Task: estimate the transition-state theory on rev-vdW-DF2//r2SCAN+rVV10 (no better than guessing on published processes) result for the initial uptake of pentakis(dimethylamido)tantalum after the inhibitor acetylacetone (enol) (100 Pa; a full layer wherever it stays) on bare Cu(111) versus amorphous SiO2 with 4.1 OH per nm² (precursor at 10 Pa) (remark: this method missed its lab check on sticking probabilities; first steps on ideal surfaces, not a film's selectivity; one patch of a glass that a learned potential made; the slab has a lower form; this approach missed its lab check on selectivity; uptake on Cu(111) may be too high).
Answer: log10 of the uptake rate ratio of Cu(111) to SiO2 at 150 °C -0.9, log10 of the uptake rate ratio of Cu(111) to SiO2 at 250 °C -1.8 and log10 of the uptake rate ratio of Cu(111) to SiO2 at 350 °C -2.3